Task: estimate the HSE06-D3(BJ)//r2SCAN+rVV10 result for a neutral S atom on Si's site in clean Si(001)-(2×1) under +1.5% biaxial strain (2.44 nm² surface cell) (remark: r2SCAN+rVV10 missed its lab check; includes a rearrangement of the surface; its electronic state is in doubt; may include the trapping of the dopant's carrier; the reference's carrier lies at the surface, so it depends on that one's depth).
Answer: energy change on moving the atom from the ninth to the second layer -1.26 eV, third-layer segregation energy between the dimer rows, referenced to the ninth layer, negative if favourable -0.32 eV and segregation energy to the 4th atomic layer from the 9th, under a dimer row (negative = energetically favored) -1.73 eV